DFT results

| crystal | symmetry | case | method | energy in RPBE above the mixture of its competing phases [meV per atom] |
|---|---|---|---|---|
| HfO | P-62m | compare: mixture | RPBE against the same mixture relaxed again | 138 |
| ordered In0.2Ga0.8N | I-4 | compare: mixture | RPBE against the same mixture relaxed again | 76 |
| Mg5Al6O14 | C2/m | compare: mixture | RPBE against the same mixture relaxed again | 49 |
| Sr3Nb3Mo4S14F3 | P1 | compare: mixture | RPBE against the same mixture relaxed again | 34 |
| LiSi7B6 | Cmce | compare: mixture | RPBE against the same mixture relaxed again | 52 |
| ZnAlSbTe | R3m | compare: mixture | RPBE against the same mixture relaxed again | 7 |
| Zn8Si18O41(BO3)2 | C2 | compare: mixture | RPBE against the same mixture relaxed again | 12 |
| K7GeO4(PO4) | P21 | compare: mixture | RPBE against the same mixture relaxed again | 20 |
| Lu2Ge3O9 | P213 | compare: mixture | RPBE against the same mixture relaxed again | -52 |
| SrAg4Sb2 | R-3m | compare: mixture | RPBE against the same mixture | 9 |
| K2FeO4 | Pnma | compare: mixture | RPBE against the same mixture relaxed again | -237 |
| Pd8Ge | Cmmm | compare: mixture | RPBE against the same mixture relaxed again | 22 |